Calculated properties

crystal & space group & functional & optical absorption per unit volume of a small spherical particle in water between 400 and 700 nm [μm²/μm³] & optical absorption per unit volume of a small spherical particle in water between 700 and 1350 nm [μm²/μm³] \\
\hline
LaSnSb$_{2}$ & C222$_{1}$ & r2SCAN+rVV10 & 13 & 5.5 \\
TaV5 & P63/mmc & r2SCAN meta-GGA & 9.7 & 2.9 \\
La$_{2}$MgS$_{3}$ & P$\bar{3}$m1 & r2SCAN meta-GGA & 25 & 17 \\
ThNiPH & P4/nmm & r2SCAN meta-GGA & 17 & 2.4 \\
Ni$_{12}$Pt$_{2}$Si$_{7}$ & P$\bar{6}$ & r2SCAN meta-GGA & 18 & 6.3 \\
Mg$_{3}$Rh$_{2}$Ag & P4/mmm & r2SCAN meta-GGA & 24 & 4.2 \\
Ca2Au5Si & I4mm & r2SCAN meta-GGA & 26 & 4.3 \\
PdGaSi & F$\bar{4}$3m & r2SCAN meta-GGA & 16 & 6.0 \\